wurtzite aluminium nitride, point defect Ru_Al, charge -1, spin 1, about C3v symmetry, nucleus: Al with 4 N at 1.82 to 1.90 Å, 3.15 Å from the atom with the most spin, mean of 6 alike
functional: PBEsol on HSE06 geometries
remark: the ground state is unsure
aluminum-27 nuclear quadrupole coupling eQV_zz/h: -5.28 MHz
integrated spin magnetization in the atom's Voronoi volume: 0.025 electrons

gas-phase dissociative ionization e⁻ + CoMe(CO)3 → CoMe(CO)2⁺ + CO + 2 e⁻
functional: CCSD(T)//ωB97X-D3(BJ)
remark: not checked against measurements; some of this molecule's thresholds have a large triples correction; a ground state's spin is unsure; spin-contaminated
0 K thermochemical limit for the reaction: 9.14 eV